When P (phosphorus) [C2/m] is calculated with r²SCAN+rVV10, the shear elastic modulus is 4 GPa and the Young's modulus is 10 GPa. As measured, P (plastic crystal phase) has a shear modulus of 1.8 GPa. As measured, P (white, I-43m) has a Young's modulus of 4.61 GPa.

We ran r2SCAN meta-GGA on chalcopyrite magnesium silicon arsenide [I4̄2d] (gap: HSE06, wavelength: 589, thickness: 500) and found that its calculated E_P at the smallest direct gap is 0.00 eV.

When In₂Te₅ (diindium pentatelluride) [Cc] is calculated with HSE06+D3, the formation energy from the elements is -0.3 eV atom⁻¹. Measurements on In2Te5 (phase not stated) find a formation enthalpy of -175.3 kJ/mol, or -0.2596 eV/atom (298.15 K).

When Mg on Y's site in SrY2O4 [Pnma] is calculated with r²SCAN, against HSE06's band edges, the acceptor ionization energy ΔE_A from the valence band edge is 1.09 eV and the depth ΔE of the deepest defect level from the closer of E_c and E_v is 1.09 eV.

When KNaCdP₂O₇ [P2₁/c] is calculated with r2SCAN meta-GGA, the K_0 is 25 GPa.

When a (102) slab of Co₆Ge₂B [Amm2] is calculated with r2SCAN meta-GGA (remark: on the CoB side of (102), next to Co), the activation barrier E_a for dissociative adsorption of H₂O(g) calculated with the r2SCAN functional is 0.33 eV, the r2SCAN E_act for H₂O_ads dissociation is 0.80 eV, the transition-state energy E_TS for dissociative adsorption of H₂O (r²SCAN) is 0.328 eV and the r2SCAN dissociative adsorption energy of H₂O (adjacent fragments) is -0.42 eV.

When Nd₃NSe₃ [Pnma] is calculated with derived from HSE06, and from the study of doping limits (r²SCAN, against HSE06's band edges), the energy span from the hole-doping limit to the electron-doping limit is 1.83 eV.

We ran HSE06 hybrid DFT on Sr₈InAl₁₁O₂₄Se₂ [P4̄] and found that its magnetic moment is 0.0 μB per atom.